Computed values

triclinic Hf3TiSe8 (P1, No. 1) was studied in MS0 (remark: doubtful: it includes the strain energy of another functional's geometry), where its energy of mixing from HfSe2 and TiSe2 in the Pca21 structure equals 6.734 meV/atom.

Ra_{La} in triclinic Ba2LaRuO6 (P-1, No. 2) (1 out of 4) was studied in N12 (remark: not the ground state; doubtful: differences from other cells or methods may come from unequal k-meshes, smearings or other settings), where its largest spin moment on one atom equals 1.809 μB.

Within r2SCAN meta-GGA, the (10-10) surface of Cu2SnBi (P-3m1) (3.7 Å film) is found to have a work function of 4.41 eV.

hexagonal Mg2LaZn3 (P6/mmm, No. 191) was studied in DFT-LDA, where its density of states within about 0.4 eV of the Fermi level equals 0.447 states/eV per atom.

a rhombohedral In5N4P(11-20) slab (R3m, No. 160) (7.2 Å slab) was studied in r²SCAN+D4+SOC, where its ionization energy equals 5.19 eV.

an orthorhombic PdCrO4(100) slab (Cmmm, No. 65) (9.4 Å slab) was studied in AM05, where its net moment equals 0.19 μB/atom.

B8 AlP was studied in r²SCAN+rVV10, where its density of states within about 0.2 eV of the Fermi level equals 0.121 states/eV per atom.

tetragonal Mg4CuGa (I422, No. 97) was studied in r²SCAN+SOC, where its density of states within about 0.4 eV of the Fermi level equals 0.345 states/eV per atom.

a tetragonal TaIr(110) slab (P4/mmm, No. 123) (10.1 Å slab) was studied in r2SCAN meta-GGA, where its surface energy equals 3.20 J/m2.

triclinic CdHg2SeO6 (P-1, No. 2) was studied in HSEsol, where its computed band gap equals 2.60 eV.

Neutral V_{P} in hexagonal Zr4GaPN2 (P-6m2, No. 187) (32-site supercell) was studied in r2SCAN meta-GGA, where its density of states within about 0.4 eV of the Fermi level equals 0.344 states/eV per atom.

A neutral Sn-on-S antisite (next to 3 Sn) in a sheet of Sn2PtS6 (27-atom cell) was studied in r2SCAN meta-GGA (remark: doubtful), where its electron affinity equals 5.49 eV.

Within r²SCAN+rVV10, a monoclinic Sc5Co2(001) slab (C2/c, No. 15) (6.3 Å slab) is found to have a density of states within about 0.2 eV of the Fermi level of 1.029 states/eV per atom.

Within HSE06 hybrid DFT, Mn substituting for Fe in Mg2FeTaO6 (R3) (1 in 4) (remark: not the ground state; doubtful: the cell isn't fully relaxed) is found to have a substitution energy of -0.06 eV.

Within HSE06 hybrid DFT, the (100) surface of SrPdAuSi2 (I-4m2) (6.5 Å film) is found to have a density of states within about 0.2 eV of the Fermi level of 0.459 states/eV per atom.

Within DFT-LDA, neutral V_{F} in a sheet of Sc2CF2 (35-site supercell) (remark: doubtful) is found to have a net spin moment of the cell of 0.002 μB and a largest spin moment on one atom of 0.000 μB.